NbNiSi (space group Imma) was studied in r2SCAN meta-GGA, where its E_f equals -0.69 eV per atom. LiLuNiPb (space group F-43m, #216) (under biaxial strain of +0.5% in the (001) plane) was studied in MACE-MPA-0+D3(BJ) (machine-learned potential), where its mean atomic volume equals 16.7 Å^3/atom. Within PBE+U, Eu2NiHg10 (space group I4/mmm) is found to have an E_f of -0.14 eV per atom. Within DFT (PBEsol), Mg2Sc6N (space group Fm-3m, #225) is found to have a cell parameter a of 9.048 Å, a crystal density of 2.980 g/cm3 and an avg. NN distance r_NN of 2.418 Å. Within HSEsol, a nanosheet of TlF is found to have an electron affinity χ of 2.02 eV. fergusonite LuNbO4 ([010] axis strained uniaxially by +2%) was studied in HSE12s+SOC, where its calculated minimum vertical band gap equals 5.739 eV, its directionally averaged hole effective mass (harmonic mean) equals 1.690 m_0, its E_strained − E_unstrained equals 3.045 meV per atom and its uniaxial tensile stress (negative in compression) equals 4.079 GPa. Within HSE06 hybrid DFT, BaGe2As2 (space group P42mc, #105) (shear strain of +3% between the [001] and [100] directions) is found to have a calculated bandgap of 0.73 eV. TiCo6Al6 (space group Immm, #71) was studied in PET-OMat-S (machine-learned potential), where its mean atomic volume equals 12.9 Å^3/atom. Within r2SCAN meta-GGA, In4GaN4Bi (space group R3m, #160) is found to have a crystal density of 6.965 g/cm3, an avg. NN distance r_NN of 2.190 Å, a cell parameter a of 3.504 Å, a cell length c of 53.41 Å and a mean N-site bond distance (CN = 4) of 2.149 Å. LiNbRuGe (space group F-43m, #216) (constrained to the LiNbRuSi lattice) was studied in r2SCAN meta-GGA, where its Voigt–Reuss–Hill shear modulus equals 91.92 GPa, its aggregate Young's modulus Y (VRH) equals 240.3 GPa, its C11 equals 281.7 GPa, its C12 equals 171.0 GPa and its C44 equals 129.1 GPa. NdRh2Cd (space group Pmma) was studied in HSE06 hybrid DFT (remark: 4f levels left out), where its calculated bandgap equals 0.00 eV. Mn4N (space group Pm-3m, #221) ([111] axis strained uniaxially by +1.6%) was studied in DFT-LDA, where its DOS within ~0.2 eV of E_F equals 0.933 states/eV per atom, its spin polarization near the Fermi level equals 55.20 %, its maximum atom-resolved spin moment equals 2.656 μ_B, its E_strained − E_unstrained equals 3.057 meV per atom and its uniaxial tensile stress (negative in compression) equals 6.231 GPa. Experimentally, unstrained Mn4N (perovskite type, Pm-3m) has an ordered moment of 3.85 μB (for Mn, Mn(e) site, antiparallel to Mn(f)).